Calculated properties

Calculations on a surface Al atom (bonded to 3 N; 1.9 Å below the adsorbate-free surface's top heavy atom) beside intact adsorbed ZnEt2 on AlN(0001) with 3/4 ML of F (1 ML = one per top-layer Al atom) (θ = 1.00 nm⁻²) with PBEsol ΔSCF on r2SCAN+rVV10 geometries (remark: its lab check passed, but had no case like this; the slab has an unscreened polarization field; the slab's own field lowers the top's lines by roughly 0.55 eV against the substrate's; at best metastable, as a reacted form is lower; a bond of the surface opens) yield a core-level Al 2p3/2 binding-energy shift (relative to the substrate's own line) of 0.66 eV. Calculations on interstitial O near the interface of amorphous HfO2 on amorphous In2O3 (6.9 Å into the amorphous In2O3 from interface 1, bonded to 2 O at charge +2, bonded to 4 In at charge -2) with r2SCAN (remark: one site in one model; its depth differs with its charge; the same calculation in HSE06 missed its lab check) yield an effective correlation energy U (charge +1) of 0.09 eV, an effective correlation energy U (charge 0) of 0.82 eV and an effective correlation energy U (charge -1) of -0.81 eV. With PBEsol, we obtain for Ir randomly substituted for Mo in cubic molybdenum in Im3̄m (3.0 defects per 100 lattice sites) a density of 10.8 g/cm³ and a volume change from the perfect crystal with as many sites (uncertain by 0.5 points or more) of -0.3 %. Calculations on cleavage on the (211) plane of SrO in Fm-3m (cut between atomic planes 1.05 Å apart, with Sr and O outermost on both sides) with r2SCAN yield a density of broken bonds of 24.5 per nm² and a longitudinal elastic stiffness along the plane's normal of 172 GPa. With r2SCAN, we obtain for an In atom (bonded to 4 O; to 5 O without the defect; 2.78 Å from the defect) at an O vacancy (charge +2; the missing O was bonded to 3 In and 1 Zn; nearest metals In at 2.3 Å, Zn at 2.4 Å, In at 2.7 Å, In at 2.8 Å and In at 3.0 Å) in indium zinc oxide (amorphous, 2 In per 1 Zn) (remark: such values missed their lab check, which had only other elements; a learned potential made the glass; includes a lasting rearrangement of the glass) a quadrupole coupling C_Q of ¹¹⁵In of -264 MHz and a field-gradient asymmetry η of 0.50. Calculations on Si migration by the vacancy mechanism in IrO2 in P42/mnm (on Ir's site, paired with a vacancy of Ir) with PBEsol on r2SCAN geometries (remark: the same calculation in r2SCAN missed its lab check) yield an activation energy of diffusion at a fixed vacancy concentration of 4.17 eV. With r2SCAN on r2SCAN+rVV10 geometries, we obtain for an unsupported (001) nanosheet of 6 cation layers taken from the θ polymorph of Al₂O₃ (C2/m) (p(2×1), on each face 1 sets of 3 O exchanged for 2 N per 34 Å² cell, hkl on a = 11.8, b = 2.9, c = 5.6 Å) (remark: not checked against measurements) an energy change from the bare film (per 3 O replaced by 2 N, taking up NH3 and giving off H2O, negative if favorable) of 5.540 eV. Calculations on a surface O atom (bonded to 2 Ga, and to Si of the adsorbate; 0.2 Å below the adsorbate-free surface's top heavy atom; one of 2 alike) beside reacted SiH3(NiPr2) (split into C6H16NSi (on Ga and O) and H (on Ga)) on bare (010)-oriented β-Ga₂O₃ surface (θ = 0.73 nm⁻²) with HSE06 ΔSCF on r2SCAN+rVV10 geometries (remark: its lab check passed, but had no case like this; the surface is metastable, as it has a lower form; other products may be lower) yield a core-level O 1s binding energy (from the vacuum level of the adsorbate-free surface, calibrated to one measured line) of 537.44 eV and a core-level O 1s binding-energy shift (relative to the substrate's own line) of 1.15 eV. Calculations on the first transition state in the aqueous oxidation of the Ge-Ge bond of GeH2(OH)-GeH3 (a cluster model of germanium) by peracetic acid with HF (3 further explicit waters, etchant at 1 mol/L, its parts already together, multistep oxidation; at this point: Ge-O forms and 2 H transfers) with B3LYP-D4/C-PCM yield a Ge-Ge distance (bond to the leaving group) of 2.439 Å, a magnitude of the imaginary frequency of 570 cm-1, a Ge-O distance (forming bond) of 2.212 Å and an angle between the forming bond and the bond to the leaving group of 92 degrees. With optB88-vdW//rev-vdW-DF2, we obtain for the Rh(CH₂CHCH) adsorbate on the RhAl(110) slab with mixed Al–Rh termination and a pre-existing Al adlayer of 11.9 atoms/nm² (slab area 1.01 × 10⁻¹⁴ cm² per cell) (remark: the same calculation in rev-vdW-DF2 missed its lab check on clean surfaces; it binds differently on the clean surface) a change in adsorption energy from the clean surface (positive if weaker) of -2.51 eV. Calculations on the aqueous conversion of [Sn(HSO4)(SO4)(OH)(H2O)3] (octahedral, singlet, ligand bound by 2 sulfuryl O, protonated at sulfuryl O) to [Sn(SO4)2(H2O)4] (octahedral, singlet, ligand bound by 2 sulfuryl O) (balanced by liquid water; ligand, in any protonation state: sulfate) with LC-ωPBE-D3(BJ)/SMD//B3LYP-D4 with no outer waters (remark: not checked against measurements) yield a standard Gibbs energy change at 25 °C of 7.5 kJ/mol. Calculations on the aqueous cleavage of the Sn-O bond of SnF3-OSn(OH)3 (a cluster model of SnO2) by H2O2 (keeping its O-O bond) (3 further explicit waters, etchant at 1 mol/L, a path on which the metal first binds the new group) with r2SCAN-D4/SMD//B3LYP-D4 (remark: this method missed its lab check; includes the metal's uptake of water; the metal may hold too few waters; forms with a further bridge, which can be much lower, were left out) yield a Gibbs energy of the product complex relative to the separated reactants (25 °C) of -140.5 kJ/mol. With RPBE//rev-vdW-DF2, we obtain for the decomposition of surface-bound RuH₂(PF₃)₄ to surface-bound RuH(PF₃)₄ and H on Ru(0001) with 7.5 coadsorbed O atoms per nm² (slab area 1.59 × 10⁻¹⁴ cm² per cell) an energy of the transition state relative to the gas-phase reactant of 2.22 eV. Calculations on a F-for-O substitution adjacent to a N-for-O substitution in hafnon (hafnium silicate) (energetically preferred configuration in each charge state) with HSE06 (remark: the supercell may bias an open shell's anisotropy; not checked against measurements) yield a change in formation energy at a hydrostatic volume change of -1.5% (charge +1, Fermi level at the valence band top) of 85 meV, a change in formation energy at a hydrostatic volume change of +1.5% (charge +1, Fermi level at the valence band top) of -83 meV, a change in formation energy at -2% biaxial strain in the (001) plane (charge +1, Fermi level at the valence band top) of 146 meV, a change in formation energy at +2% biaxial strain in the (001) plane (charge +1, Fermi level at the valence band top) of -123 meV, a change in formation energy at -1% strain under uniaxial stress along [100] in the most favourable orientation (charge +1, Fermi level at the valence band top) of -27 meV and a change in formation energy at +1% strain under uniaxial stress along [100] in the most favourable orientation (charge +1, Fermi level at the valence band top) of -93 meV. Calculations on the band of the antisymmetric Ta-O stretch of OH bonded to Ta (mixed with the bend of OH bonded to Ta; one mode per cell) at the reacting site before the step Ta-O-H* + HfCl4 → Ta-O-HfCl3* + HCl (earlier: TaCl5 binds at O-H and loses Cl as HCl, then H2O replaces the grafted group's Cl with OH, releasing HCl (four times)) on α-cristobalite SiO₂(101) slab bearing 4.9 single silanols (≡Si-OH) per square nanometer of surface (computational cell 1.6 nm² in area) with PBEsol (remark: not checked against measurements; rough, from few k-points) yield an infrared intensity (per cell, summed over both in-plane directions) of 120 km/mol. Calculations on a Ge-for-Si substitution in sinoite (disilicon dinitride oxide) (total magnetic moment 0 μB for q = 0 and 1 μB for q = -1) with DD-r2SCAN (remark: one charge is never the lowest (negative U); such values missed their lab check) yield a vertical photoionization energy (electron release from charge -1) of 3.51 eV and a vertical emission energy if radiative (hole capture at charge -1) of 4.54 eV. With HSE06 + one-dimensional multiphonon theory, we obtain for a Co-for-La substitution in A-lanthanum oxide (total magnetic moment 6 μB for q = +2 and 5 μB for q = +1) (remark: the same atoms are lower as another defect; the spin is unsure; the host also self-traps holes; from an extrapolated curve; such values missed their lab check badly, and real capture can be far faster) a direct multiphonon capture cross-section at 300 K (hole capture at charge +1) of 2e-17 cm², a direct multiphonon capture cross-section at 150 K (hole capture at charge +1) of 4.2e-18 cm², a direct multiphonon capture cross-section at 450 K (hole capture at charge +1) of 4.1e-17 cm², a direct multiphonon capture coefficient at 300 K (hole capture at charge +1) of 1.6e-10 cm³/s and an activation energy of the capture cross-section near 300 K (hole capture at charge +1) of 0.05 eV. Calculations on the reaction NH3(g) → N(surface) + 3/2 H2(g) on Al(100) slab, initially bare, with N surface coverage of 18.9 atoms per square nanometre (periodic surface cell, 1.27 nm² in area) with RPBE//r2SCAN+rVV10 (remark: r2SCAN+rVV10 missed its lab check; a rebuilt layer, which a real surface needn't reach) yield a mean reaction energy (from zero up to this coverage) of -0.90 eV. With LC-ωPBE-D3(BJ)/SMD//B3LYP-D4 with no outer waters, we obtain for the formation of [Ti(C₆H₄O₂)₂(OH)₂]²⁻ from [TiO(C₆H₄O₂)(OH)₂]²⁻ and C₆H₆O₂ in aqueous solution with release of H₂O (ligand, in any protonation state: catecholate) (remark: not checked against measurements, and ωB97M-V/SMD's mean absolute error on binding constants is 9.3 log units) a log10 of the equilibrium constant at 25 °C of 8.3. With HSE06, we obtain for interstitial O near the interface of Al2O3 on cation-terminated In0.5Ga0.5As(001) (0.7 Å into the In0.5Ga0.5As from interface 2, the lower cation-terminated (001) face of In0.5Ga0.5As against Al2O3, bonded to 1 Al + 1 Ga + 1 In at charge 0, bonded to 1 Al + 1 Ga at charge -2) (remark: one site in one model; the defect moves or rebonds away from this site) a net spin moment (charge state 0) of 0.00 μB, a length of the O atom's shortest bond, to Al (charge state 0) of 1.815 Å and an intrinsic atomic orbital (IAO) charge of the O atom (charge state 0) of -0.82 e. With r2SCAN with a full core hole, we obtain for an O atom (neighbours Ga at 1.81 Å (which has 4 O), Ga at 2.00 Å (5 O), In at 2.19 Å (6 O)) in indium gallium oxide (amorphous, 2 In per 1 Ga) (defect-free, melt-quenched sample 1, broadened by 1 eV, energy scale aligned to the experimental peak of ZnO) (remark: not checked against measurements; a learned potential made the glass) a peak cross-section of the O K-edge absorption (1st of 2 peaks) of 1.20 Mb and a peak cross-section of the O K-edge absorption (2nd of 2 peaks) of 0.69 Mb. Calculations on solid FePb2(hfac)6 (molecular crystal, space group P-1, 1 formula unit per primitive cell, an ordered model of a disordered crystal) with rev-vdW-DF2 (remark: this method missed its lab check on differences between like compounds) yield a change in zero-point energy on sublimation of -3.2 kJ/mol. Calculations on an O atom (bonded to 1 In and 3 Zn; 3.69 Å from the defect) at an O vacancy (charge +2; the missing O was bonded to 2 In and 1 Ga; nearest metals Ga at 1.8 Å, In at 2.4 Å, In at 2.6 Å, Zn at 3.2 Å and In at 3.5 Å) in amorphous In-Ga-Zn oxide (In:Ga:Zn = 5:1:6) with HSE06 on r2SCAN geometries (remark: such values missed their lab check; a learned potential made the glass) yield a quadrupole coupling C_Q of ¹⁷O of 3.30 MHz. With r2SCAN, we obtain for a Zn atom (bonded to 3 O and 1 H; to 4 O without the defect; 1.76 Å from the defect) at an O vacancy holding two H (charge 0; as two H on metals; the missing O was bonded to 1 Ga and 3 Zn; nearest metals Ga at 1.6 Å, Zn at 2.1 Å, Zn at 2.2 Å, Zn at 2.7 Å and Zn at 3.4 Å) in amorphous mixed oxide of indium, gallium and zinc in the atomic proportions 1:3:6 (remark: such values missed their lab check; a learned potential made the glass) a quadrupole coupling C_Q of ⁶⁷Zn of -24.5 MHz and a field-gradient asymmetry η of 0.77. With HISS, we obtain for a Ge monovacancy in the vicinity of the Si₀.₇₅Ge₀.₂₅(110)/SiO₂ interface with Si₀.₇₅Ge₀.₂₅ epitaxially strained to Si (2.8 Å into the Si0.75Ge0.25 from interface 1, at a site bonded to 4 Si, Fermi level at the VBM of Si0.75Ge0.25, against Ge) (remark: one site in one model; a nearby site is lower; a lower state of another sort isn't counted; not checked against measurements) a formation energy (charge +1) of 4.73 eV and a formation energy (charge -2) of 6.41 eV. With HSE06 at r2SCAN's lattice, we obtain for Si on Ga's site next to a vacancy of As in zinc-blende GaAs in F-43m (charge 0, Cs symmetry, local vibrational mode: the highest of 3) a harmonic wavenumber (64-site cell, one k-point) of 333 cm-1. With PBEsol on r2SCAN geometries, we obtain for vacancy-mediated migration of Fe in hexagonal titanium silicon carbide in P6₃/mmc (substituting for Si, as a complex with a vacant Si site) (remark: not checked against measurements) a solute-vacancy binding energy (positive if they attract) of 0.02 eV. With ωB97M-V/SMD//B3LYP-D4, we obtain for Ta–O bond cleavage in TaO(OH)₂-OTaO(OH)₂ (a cluster model of Ta₂O₅) by HF in aqueous solution (microsolvated by 3 extra waters, 1 mol/L etchant, metal binds the entering ligand first) (remark: this method missed its lab check; the metal has fewer neighbors than in many solids, so may react far more easily than its film; the metal may hold too few waters; ωB97M-V's barriers on metals are below measured ones; forms with a further bridge, which can be much lower, were left out) a Gibbs energy barrier at 25 °C (largest rise from the reactants or any minimum reached first) of 73.5 kJ/mol and a log10 of the Eyring rate per bond in s⁻¹ (25 °C, 1 mol/L of etchant) of -0.1. With HSE06-D3(BJ)//r2SCAN+rVV10 with a CCSD(T) cluster correction, we obtain for the reaction Si2H5* + H* → SiH2* + SiH4(g) (elimination from an adsorbed fragment; the group's SiH3 leaves with the other site's H, and its Si atom bonds to that site) at neighbouring atoms of two dimers in one row (Ge-Si2H5 and Ge-H) on otherwise hydrogen-terminated Ge(001) 2x1 surface (slab model with a 2.56 nm² lateral cell) (remark: not checked against measurements) a reaction energy (to the separated products) of 1.11 eV, a reaction energy (to the adsorbed products, before desorption) of 0.88 eV and a desorption energy of the gaseous product of 0.23 eV. Calculations on the gas-phase ligand exchange GeH(CH3)3 + Al(CH3)3 → Ge(CH3)4 + AlH(CH3)2 with transition-state theory with Eckart tunneling on PW6B95-D3(BJ)//ωB97X-D3(BJ) (remark: not checked against measurements) yield a log10 of the rate constant in cm³ molecule⁻¹ s⁻¹ (100 °C, high-pressure limit) of -28.4, a log10 of the rate constant in cm³ molecule⁻¹ s⁻¹ (200 °C, high-pressure limit) of -25.6, a log10 of the rate constant in cm³ molecule⁻¹ s⁻¹ (300 °C, high-pressure limit) of -23.7 and a log10 of the rate constant in cm³ molecule⁻¹ s⁻¹ (400 °C, high-pressure limit) of -22.4. Calculations on yttrium and vanadium co-doped tetragonal-phase HfO₂ (P42/nmc), at 3.12% and 3.12% of cation sites, respectively (unstressed, disorder represented by a single Hf₃₀YVO₆₄ quasirandom cell) with HSE06 on r2SCAN+rVV10 geometries (remark: not checked against measurements; the tetragonal cell is distorted, and is tetragonal only on average) yield a highest filled level relative to the polar Pca21 phase's (aligned at the anions) of -0.13 eV and a lowest empty level relative to the polar Pca21 phase's (aligned at the anions) of 0.71 eV. Calculations on a surface W atom (bonded to 2 O and 10 W, and to S of the adsorbate; 1.1 Å below the adsorbate-free surface's top heavy atom) beside reacted EtSH (split into C2H5S (on W) and H (on W)) on W(110), with half a layer of O in threefold hollows (2×1) (coverage 0.88 per nm²) with RPBE ΔSCF on r2SCAN+rVV10 geometries (remark: its lab check passed, but had no case like this; other products may be lower) yield a core-level W 4f7/2 binding energy (from the Fermi level, calibrated to one measured line) of 31.84 eV and a core-level W 4f7/2 binding-energy shift (relative to the substrate's own line) of 0.45 eV.